Crystal, Case, Method, Result
gas-phase protolysis Ru(C2H5)Cp(CO)2 + CH3OH → Ru(CH3O)Cp(CO)2 + C2H6, -, ωB97X-D3(BJ), "singlet TS entropy with respect to the isolated reactants (step 1 of 2, 298 K, 1 bar) -177.9 J/(mol K); ΔZPE‡ relative to separated reactants (singlet path, step 1 of 2) -8.4 kJ mol⁻¹"
vapor-phase exchange reaction [Cu(acac)2] + SiCl4 → [Cu(acac)Cl] + SiCl3OC(CH3)(CHC(CH3)(O)), acac: acetylacetonate, ωB97X-D3(BJ), "transition-state entropy at 298 K and 1 bar (relative to the separated reactants, doublet path, step 1 of 2) -184.5 J/(mol K); zero-point contribution to the transition-state enthalpy (relative to the separated reactants, doublet path, step 1 of 2) 2.7 kJ/mol"
gas-phase formation of Ti(C2H5)Cl3 and Al(C2H5)2(CH3) from Ti(CH3)Cl3 and Al(C2H5)3 via ligand exchange, -, ωB97X-D3(BJ), "singlet TS entropy with respect to the isolated reactants (step 1 of 2, 298 K, 1 bar) -199.5 J/(mol K); ΔZPE‡ relative to separated reactants (singlet path, step 1 of 2) 8.0 kJ mol⁻¹"